First-principles data

Formula, Space group, Theory, Result
GaHCl2, P-1, r2SCAN+rVV10, formation enthalpy -0.91 eV per atom
Ca2ScInSe5, P-3m1, r2SCAN meta-GGA, calculated minimum direct band gap 0.75 eV